Simulation summary

According to r2SCAN, Ra2SrMoO6 (I4/m, tetragonal) has a ρ_calc of 7.45 g/cm^3 and a cohesive energy per atom of 5.56 eV per atom.
At the PBEsol+DMFT at 600 K level, ZrCuSiAs-type LaMnAsO (P4/nmm, tetragonal) (double counting: following, kelvin: 600) shows a percentage of magnetic-ion-derived states at the poorer edge of the DMFT gap Eg, reported as 0 if Eg is zero or set by a wide band of 20 %.
At the HSE06 level, manganese(III) chloride (C2/m, monoclinic) shows a calculated minimum direct band gap of 2.28 eV.
At the a learned potential, harmonic, on a structure that the potential relaxed and DFT didn't level, Al2SiCN2 (P63mc, hexagonal) shows a lowest zone-center optical phonon frequency (MLIP, imaginary shown as negative) of 119 1/cm, a highest zone-centre mode wavenumber from an ML force field neglecting LO/TO splitting of 922 1/cm, a phonon ω_min over cell-doubling q (ML potential, < 0 if imaginary) of 67 1/cm, a most negative phonon frequency (MLIP, 0 if no imaginary modes) of 0 1/cm, a maximum phonon frequency (machine-learning potential) of 1004 1/cm and an average phonon frequency from a machine-learning interatomic potential of 558 1/cm.
According to HSEsol, Na2CuAs (Cmcm, orthorhombic) has a calculated minimum direct band gap of 1.33 eV, a ρ_calc of 3.72 g/cm^3 and an energy above the convex hull of competing phases of -33 meV/atom.
According to the RPA on formation and cohesion (on PBEsol's orbitals), anti-NiAs-type niobium nitride has a ΔEf^RPA of -1.19 eV per atom. When NbN (phase not stated) is measured, the formation enthalpy is -236.4 kJ/mol, or -1.225 eV/atom (298.15 K).
According to r2SCAN, LiCoSe (Pmma) has a ΔEf of -0.63 eV per atom.
According to r2SCAN+U, Sr5Co2Fe2O11 (I4/mmm, tetragonal) has a maximum local magnetic moment of 3.71 Bohr magnetons, a μ0M of 0.00 T and an energy of the lowest non-ferromagnetic order relative to the ferromagnetic state of -263 meV per magnetic atom.
At the r2SCAN+rVV10 level, Ra7SrO8 (P4/mmm, tetragonal) shows a bulk modulus B of 73 GPa.
According to r2SCAN, CsLaCd2Te4 (P3m1, trigonal) has a volume per atom of 39.5 Å3/atom.
At the r2SCAN+rVV10 level, lead selenide (R-3c, rhombohedral) shows a total magnetic moment per atom of 0.00 μB/atom.
At the r2SCAN level, Ca6NiZnSn (Immm, orthorhombic) shows a total magnetic moment per atom of 0.00 μB/atom.